Calculated properties

Calculations on a (001)-oriented surface of Sr5Sn2Bi (#140) with r²SCAN yield a workfunction of 3.45 eV.